Calculated properties

crystal & space group & functional & formation energy per atom [eV per atom] \\
\hline
BaMgZnSn2 & I-4m2 & r²SCAN & -0.49 \\
sodium cerium yttrium sulfide (Na$_{2}$CeYS$_{4}$) & #10 & r²SCAN & -2.11 \\
intermetallic La$_{4}$Ag$_{2}$AuIn & #166 & r²SCAN & -0.51 \\
monoclinic Ba₃Ce₂UP₆ & C2/m & r2SCAN+rVV10 & -1.41 \\
SrIr6SiSb3 & P-6m2 & r²SCAN & -0.39 \\
intermetallic Ba$_{9}$Al$_{4}$ & #87 & r²SCAN & -0.11 \\
Fe3NiPt12 & P4/mmm & r²SCAN & -0.25 \\
intermetallic Ta$_{4}$Nb$_{4}$Rh & #139 & r²SCAN & -0.19 \\